DFT results

When a surface Al atom (bonded to 5 O; 2.4 Å below the adsorbate-free surface's top heavy atom) beside intact adsorbed MeOH on clean amorphous Al2O3 surface (coverage 0.90 per nm²) is calculated with r2SCAN ΔSCF on r2SCAN+rVV10 geometries (remark: one small patch, and a learned potential made the glass; its calibration, in a metal, may not carry over; at best metastable, as a reacted form is lower), the Al 2p3/2 binding energy (referenced to the vacuum level of the adsorbate-free surface, calibrated to one measured line) is 80.30 eV.
When an Al atom (bonded to 2 C, and to F of the surface) of intact adsorbed AlEt3 on monoclinic HfO2 (-111) surface after fluorination (18.3 × 10¹⁴ F atoms/cm²) (coverage 0.76 per nm²) is calculated with PBEsol ΔSCF on r2SCAN+rVV10 geometries (remark: its lab check passed, but had no case like this; the surface is metastable, as it has a lower form; partly dissociated, with a bond stretched by over 18%; its calibration, in a metal, may not carry over; a bond of the surface opens), the Al 2p3/2 binding energy (referenced to the vacuum level of the adsorbate-free surface, calibrated to one measured line) is 79.96 eV.
When a surface Al atom (bonded to 3 N, and to N of the adsorbate; level with the adsorbate-free surface's top heavy atom) beside intact adsorbed Hf(NEtMe)4 on clean AlN(10-10) (coverage 0.59 per nm²) is calculated with PBEsol ΔSCF on r2SCAN+rVV10 geometries (remark: its lab check passed, but had no case like this; partly dissociated, with a bond stretched by over 18%; its calibration, in a metal, may not carry over; at best metastable, as a reacted form is lower), the Al 2p3/2 binding energy (referenced to the vacuum level of the adsorbate-free surface, calibrated to one measured line) is 77.94 eV.
We ran r2SCAN ΔSCF on r2SCAN+rVV10 geometries on an Al atom (bonded to 2 C, and to 3 Co of the surface) of intact adsorbed AlEt3 on clean Co(0001) (coverage 1.19 per nm²) (remark: its lab check passed, but had no case like this; partly dissociated, with a bond stretched by over 18%; its calibration, in a metal, may not carry over; at best metastable, as a reacted form is lower) and found that its Al 2p3/2 binding energy (referenced to the Fermi level, calibrated to one measured line) is 72.38 eV.
When an Al atom (bonded to 2 C and Cl, and to O of the surface) of intact adsorbed [AlMe2Cl]2 on α-cristobalite SiO2(101) with 4.9 single silanols per nm² (coverage 0.61 per nm²) is calculated with HSE06 ΔSCF on r2SCAN+rVV10 geometries (remark: its lab check passed, but had no case like this; partly dissociated, with a bond stretched by over 18%; its calibration, in a metal, may not carry over), the Al 2p3/2 binding energy (referenced to the vacuum level of the adsorbate-free surface, calibrated to one measured line) is 79.43 eV.
When an Al atom (in C2H6Al; bonded to 2 C, and to 4 W of the surface) of the adsorbed product of the step AlHMe2 → AlMe2* + H* on bare W(110) (coverage 0.88 per nm²) is calculated with r2SCAN ΔSCF on r2SCAN+rVV10 geometries (remark: its lab check passed, but had no case like this; its calibration, in a metal, may not carry over; the product may have lower forms), the Al 2p3/2 binding energy (referenced to the Fermi level, calibrated to one measured line) is 72.24 eV.
When an Al atom (bonded to 3 Cl, and to F of the surface) of intact adsorbed AlCl3 on fluorine-passivated Si(100)-2×1 surface with a single F on every dimer atom (coverage 0.85 per nm²) is calculated with PBEsol ΔSCF on r2SCAN+rVV10 geometries (remark: its lab check passed, but had no case like this; its calibration, in a metal, may not carry over; at best metastable, as a reacted form is lower), the Al 2p3/2 binding energy (referenced to the vacuum level of the adsorbate-free surface, calibrated to one measured line) is 81.08 eV.
We ran r2SCAN ΔSCF on r2SCAN+rVV10 geometries on a surface Al atom (bonded to 9 Al, and to B of the adsorbate; 0.1 Å above the adsorbate-free surface's top heavy atom) beside the adsorbed product of the step BH3 → BH2* + H* on clean Al(111) (coverage 0.91 per nm²) (remark: its lab check passed, but had no case like this; the product may have lower forms) and found that its Al 2p3/2 binding energy (referenced to the Fermi level, calibrated to one measured line) is 72.45 eV, its binding energy offset of the aluminum 2p3/2 photoemission peak from the substrate's own peak is -0.20 eV, its initial-state contribution to the substrate-referenced aluminum 2p3/2 binding-energy shift is -0.26 eV and its ΔBE_final(Al 2p3/2) vs. substrate peak is 0.06 eV.
We ran r2SCAN ΔSCF on r2SCAN+rVV10 geometries on an Al atom (bonded to 3 C, and to N of the surface) of intact adsorbed AlEt3 on bare GaN(10-10) (coverage 1.01 per nm²) (remark: its lab check passed, but had no case like this; its calibration, in a metal, may not carry over; at best metastable, as a reacted form is lower) and found that its Al 2p3/2 binding energy (referenced to the vacuum level of the adsorbate-free surface, calibrated to one measured line) is 78.02 eV.
When an Al atom (bonded to 3 Cl, and to O of the surface) of intact adsorbed AlCl3 on Si0.5Ge0.5(100) with Si–OH and Ge–H on every dimer, alternating sides along the dimer row (coverage 0.82 per nm²) is calculated with HSE06 ΔSCF on r2SCAN+rVV10 geometries (remark: its lab check passed, but had no case like this; one random arrangement of the alloy; its calibration, in a metal, may not carry over), the Al 2p3/2 binding energy (referenced to the vacuum level of the adsorbate-free surface, calibrated to one measured line) is 79.90 eV.